DFT results

amorphous InGaZnO4 (a-InGaZnO4), O atom (bonded to 2 In and 1 Ga; 3.02 Å from the defect) at an O vacancy holding one H (charge -1; as H on metal; the missing O was bonded to 2 Ga and 1 Zn; nearest metals Ga at 1.6 Å, Zn at 1.6 Å, Ga at 1.9 Å, Zn at 3.6 Å and Ga at 3.8 Å) by DFT (r2SCAN) (remark: not checked against measurements; a learned potential made the glass; metals trap two of the electrons, and in HSE06 such forms are almost never as stable as charge +1; includes a lasting rearrangement of the glass; without the cell's charged background, about 0.2 eV higher per unit of positive charge; with the core hole its sign may differ) → initial-state O 1s core-level binding energy shift relative to the O average in the defect-free film -0.41 eV, change in the atom's initial-state O 1s binding energy on introducing the defect -0.29 eV
hydroxylated monoclinic HfO2(-111), with 2.3 terminal OH and 2.3 bridging OH per nm², C atom (bonded to 3 H and N; one of 4 alike) of intact adsorbed SiMe2(NMe2)2, coverage 0.76 per nm² by r²SCAN on r²SCAN+rVV10 geometries → Bader atomic charge q(C) in the electronic ground state 0.27 e, QTAIM charge of C in the presence of the core hole, including the hole's charge -0.82 e, change in adsorbate Bader electron population from the ground state to the core-hole state (overestimates electron transfer) 0.12, range (max − min) of C 1s shifts over like atoms in the initial-state approximation 0.27 eV
amorphous In-Ga-Zn-O (In:Ga:Zn = 1:3:6), O atom (bonded to 4 Zn; 3.51 Å from the defect) at interstitial H (charge -1; as a hydroxyl; nearest metals Zn at 2.4 Å, Zn at 2.4 Å, In at 2.6 Å, Zn at 2.7 Å and Zn at 2.7 Å) by LAK on r²SCAN geometries (remark: such values missed their lab check; a learned potential made the glass; metals trap two of the electrons, and in HSE06 such forms are almost never as stable as charge +1) → C_Q (e²qQ/h) of ¹⁷O 1.62 MHz
single Ni atom on suspended pristine single-layer 1H-WSe2, 6% biaxial tension applied by r²SCAN+rVV10 (remark: this method missed its lab check) → binding energy at the most stable site, relative to the free atom (positive = bound) 3.83 eV, ΔETS for atom permeation, referenced to the gas-phase atom -3.00 eV, energy at the most stable site relative to bulk Ni 1.02 eV, E_f of the penetration transition state (μ_Ni = bulk Ni) 1.85 eV